First-principles data

Crystal  Symmetry  System  Functional  Result
Co4Pt5Cu  P4/mmm  biaxially strained by +3% in the (001) plane  DFT-PBEsol  lattice constant a 2.753 Å; lattice constant c 17.53 Å; density 15.93 g/cm³; mean distance to the nearest neighbour 2.607 Å; shortest distance from Pt to its first shell of neighbours 2.584 Å; longest distance from Pt to its first shell of neighbours 2.753 Å
BaSr2Ti3O9  P-3m1  +0.8% uniaxial strain along [11-20]  DFT-r2SCAN  lattice constant a 5.581 Å; lattice constant c 6.812 Å; density 5.398 g/cm³; mean distance to the nearest neighbour 2.129 Å; shortest distance from Ba to its first shell of neighbours 2.790 Å; longest distance from Ba to its first shell of neighbours 2.815 Å